| crystal | symmetry | system | functional | volume per atom [A^3/atom] |
|---|---|---|---|---|
| rhombohedral InScZnO$_{4}$ | R3m, no. 160 | +2% biaxial strain in the (0001) plane | SevenNet-l3i5 (machine-learned potential) | 13.4 |
| CaNbO2S | P4/mmm | - | LAK | 16.6 |